First-principles data

| crystal | symmetry | system | method | result |
|---|---|---|---|---|
| Sr2BaCd3Pb2Te8 | C2/m | - | r2SCAN | formation energy -0.98 eV per atom |
| Ca2AuZn4Si3 | P-4m2 | Zr substituting for Ca, 1 in 8 | HSEsol | electronic density of states near the Fermi level (within about 0.4 eV) 0.212 states/eV per atom |